{"formula": "amorphous HfO2 with 6.7 OH per nm²", "case": "reaction HfI4 → HfI3* + I*, 1.19 nm² cell", "xc": "rev-vdW-DF2//r2SCAN+rVV10", "remark": "r2SCAN+rVV10 missed its lab check on barriers; one patch of a glass that a learned potential made", "activation energy from the adsorbed state [eV]": 0.66, "transition-state level, with the zero of energy at the separated reactants [eV]": -1.74}
{"formula": "α-cristobalite SiO2(101) with 4.9 single silanols per nm²", "case": "reaction O-SiMe2(NMe2)* + H → O-SiMe2(NMeCH2)* + H2 (hydrogen abstraction by a radical; following O-H* + SiMe2(NMe2)2 → O-SiMe2(NMe2)* + HNMe2; the grafted Si is bonded to one O of the surface), 1.63 nm² cell", "xc": "ωB97M-V//r2SCAN+rVV10", "remark": "not checked against measurements", "activation barrier relative to the adsorbed state [eV]": 0.19, "ΔE‡ measured from the infinitely separated reactants [eV]": 0.32, "reverse activation barrier measured from the adsorbed final state [eV]": 0.69, "max(E_j − E_i) over all states i and later states j of the reaction path, including the desorbed state [eV]": 0.32}
{"formula": "H-covered 4H-SiC(000-1) with bilayer steps, apart from the reacting sites", "case": "reaction SiHCl3(g) → SiHCl2* + Cl* (dissociative adsorption) at two neighbouring atoms of a step's edge (bare Si and bare Si), in-plane supercell area 2.62 nm²", "xc": "HSE06-D3(BJ)//r2SCAN+rVV10", "remark": "r2SCAN+rVV10 missed its lab check on barriers; a lower path may exist; a spin crossing wasn't calculated; its electronic state is in doubt", "activation barrier relative to the adsorbed state [eV]": 0.28, "barrier for the reverse reaction [eV]": 3.31, "overall barrier height, largest energy difference between any state and a later, higher one [eV]": 0.28}
{"formula": "β-Si₃N₄(0001) with 6.0 OH/nm² and 6.0 NH/nm²", "case": "reaction O-H* + RuO4 → O-RuO3(OH)*, in-plane cell area 1.50 nm²", "xc": "optB88-vdW//r2SCAN+rVV10", "remark": "r2SCAN+rVV10 missed its lab check on barriers; the slab has a lower form", "activation energy from the adsorbed state [eV]": 1.19, "transition-state level, with the zero of energy at the separated reactants [eV]": 0.73}
{"formula": "Si(111) with one H on each top Si atom", "case": "etch step (*Si)2SiF2 + HF(g) + HF(g) → (*Si)SiF3 + *SiH + HF(g) (HF breaking the Si-Si back bond, with a second HF as the proton's relay; once the site has reacted with 1 HF), 1.15 nm² slab cell", "xc": "ωB97M-V//r2SCAN+rVV10", "remark": "r2SCAN+rVV10 missed its lab check on barriers", "activation barrier relative to the adsorbed state [eV]": 1.67, "relative energy of the transition state, with the separated reactants as zero [eV]": 1.01, "reverse reaction barrier with the products still adsorbed [eV]": 2.54}
{"formula": "Si₀.₅Ge₀.₅(100)-(2×1) slab whose dimer atoms each carry one H", "case": "reaction Si-H* + SiMe3(NMe2) → Si-SiMe3* + HNMe2 (ligand exchange on a hydrogen-ended surface), in-plane supercell area 1.22 nm²", "xc": "rev-vdW-DF2//r2SCAN+rVV10", "remark": "not checked against measurements; one random arrangement of the alloy", "activation barrier relative to the adsorbed state [eV]": 1.13, "ΔE‡ measured from the infinitely separated reactants [eV]": 0.69, "reverse activation barrier measured from the adsorbed final state [eV]": 0.94, "max(E_j − E_i) over all states i and later states j of the reaction path, including the desorbed state [eV]": 1.13}